Ta2CrB2 (space group P4/mbm), r2SCAN structure; HSE06 + Boltzmann transport with a constant mean free path (remark: the same calculation in r2SCAN missed its lab check; a component's sign depends on the scattering that is assumed); 295 K ordinary Hall coeff. (low field, B along a, − for electrons, + for holes) -5.16 ×10⁻¹⁰ m³/C; low-field ordinary Hall coeff. (295 K, B ∥ c, n-type negative) -7.82 ×10⁻¹⁰ m³/C; orientationally averaged weak-field ordinary Hall coefficient at 295 K -6.05 ×10⁻¹⁰ m³/C
Y3NiAl3Ge2 (space group P-62m), r2SCAN structure; r²SCAN + Boltzmann transport with a constant relaxation time (remark: this method missed its lab check on Hall coefficients for a constant mean free path; a component's sign depends on the scattering that is assumed); 295 K ordinary Hall coeff. (low field, B along a, − for electrons, + for holes) 0.389 ×10⁻¹⁰ m³/C; low-field ordinary Hall coeff. (295 K, B ∥ c, n-type negative) -2.19 ×10⁻¹⁰ m³/C; orientationally averaged weak-field ordinary Hall coefficient at 295 K -0.472 ×10⁻¹⁰ m³/C
CsAuCl3 (space group Pm-3m, #221), relaxed using the r2SCAN functional; r²SCAN + Boltzmann transport with a constant mean free path (remark: this method missed its lab check; without dispersion, so weakly bound layers or chains may lie too far apart); low-field Hall coefficient R_0 at T = 295 K 4.97 ×10⁻¹⁰ m³/C
TaBe12 (space group I4/mmm, #139), relaxed using the r2SCAN functional; PBEsol + Boltzmann transport with a constant relaxation time (remark: the same calculation in r2SCAN missed its lab check on Hall coefficients for a constant mean free path); 295 K ordinary Hall coeff. (low field, B along a, − for electrons, + for holes) 3.63 ×10⁻¹⁰ m³/C; low-field ordinary Hall coeff. (295 K, B ∥ c, n-type negative) 6.66 ×10⁻¹⁰ m³/C; orientationally averaged weak-field ordinary Hall coefficient at 295 K 4.64 ×10⁻¹⁰ m³/C
LaRu2Si2 (space group I4/mmm, #139), relaxed using the r2SCAN functional; r²SCAN + Boltzmann transport with a constant mean free path (remark: this method missed its lab check; so anisotropic that a polycrystal's value can lie far from the mean); 295 K ordinary Hall coeff. (low field, B along a, − for electrons, + for holes) 2.53 ×10⁻¹⁰ m³/C; low-field ordinary Hall coeff. (295 K, B ∥ c, n-type negative) 3.29 ×10⁻¹⁰ m³/C; orientationally averaged weak-field ordinary Hall coefficient at 295 K 2.79 ×10⁻¹⁰ m³/C
C15 Al2Ca (space group Fd-3m, #227), relaxed using the r2SCAN functional; LAK + Boltzmann transport with a constant mean free path (remark: the same calculation in r2SCAN missed its lab check); low-field Hall coefficient R_0 at T = 295 K 3.15 ×10⁻¹⁰ m³/C
IrSn2 (space group Fm-3m); r²SCAN + Boltzmann transport with electron-phonon scattering (remark: this method missed its lab check on Hall coefficients for a constant mean free path); low-field Hall coefficient R_0 at T = 295 K 2.75 ×10⁻¹⁰ m³/C; 295 K carrier Hall mobility (phonon scattering only) 19 cm²/(V s)
Zr2InC MAX phase, relaxed using the r2SCAN functional; HSE06 + Boltzmann transport with a constant mean free path (remark: the same calculation in r2SCAN missed its lab check; the mean Hall coefficient's sign depends on the scattering that is assumed; so anisotropic that a polycrystal's value can lie far from the mean); 295 K ordinary Hall coeff. (low field, B along a, − for electrons, + for holes) 0.066 ×10⁻¹⁰ m³/C; low-field ordinary Hall coeff. (295 K, B ∥ c, n-type negative) 4.28 ×10⁻¹⁰ m³/C; orientationally averaged weak-field ordinary Hall coefficient at 295 K 1.47 ×10⁻¹⁰ m³/C
ScRe2 (space group P63/mmc), r2SCAN structure; LAK + Boltzmann transport with a constant relaxation time (remark: the same calculation in r2SCAN missed its lab check on Hall coefficients for a constant mean free path; the mean Hall coefficient's sign depends on the scattering that is assumed); 295 K ordinary Hall coeff. (low field, B along a, − for electrons, + for holes) -1.01 ×10⁻¹⁰ m³/C; low-field ordinary Hall coeff. (295 K, B ∥ c, n-type negative) 5.28 ×10⁻¹⁰ m³/C; orientationally averaged weak-field ordinary Hall coefficient at 295 K 1.09 ×10⁻¹⁰ m³/C
La2InSi2 (space group Pbam, #55), structure optimized with r2SCAN, axes chosen so that b > a > c; r²SCAN + SOC + Boltzmann transport with a constant relaxation time (remark: the same calculation in r2SCAN missed its lab check on Hall coefficients for a constant mean free path; a component's sign depends on the scattering that is assumed; so anisotropic that a polycrystal's value can lie far from the mean); 295 K ordinary Hall coeff. (low field, B along a, − for electrons, + for holes) -2.77 ×10⁻¹⁰ m³/C; ordinary low-field Hall coefficient R_H for B ∥ b at 295 K (negative for electrons) 2.72 ×10⁻¹⁰ m³/C; low-field ordinary Hall coeff. (295 K, B ∥ c, n-type negative) 29.8 ×10⁻¹⁰ m³/C; orientationally averaged weak-field ordinary Hall coefficient at 295 K 9.92 ×10⁻¹⁰ m³/C
Li2RhGa (space group F-43m, #216), relaxed using the r2SCAN functional; r²SCAN + SOC + Boltzmann transport with a constant relaxation time (remark: the same calculation in r2SCAN missed its lab check on Hall coefficients for a constant mean free path; the mean Hall coefficient's sign depends on the scattering that is assumed); low-field Hall coefficient R_0 at T = 295 K 0.189 ×10⁻¹⁰ m³/C
YPdSi (space group Pmmn, #59), DFT-r2SCAN optimised structure, a_0 < c_0 < b_0; PBEsol + Boltzmann transport with a constant relaxation time (remark: the same calculation in r2SCAN missed its lab check on Hall coefficients for a constant mean free path; a component's sign depends on the scattering that is assumed; so anisotropic that a polycrystal's value can lie far from the mean); 295 K ordinary Hall coeff. (low field, B along a, − for electrons, + for holes) 3.55 ×10⁻¹⁰ m³/C; ordinary low-field Hall coefficient R_H for B ∥ b at 295 K (negative for electrons) 14.4 ×10⁻¹⁰ m³/C; low-field ordinary Hall coeff. (295 K, B ∥ c, n-type negative) 3.75 ×10⁻¹⁰ m³/C; orientationally averaged weak-field ordinary Hall coefficient at 295 K 7.22 ×10⁻¹⁰ m³/C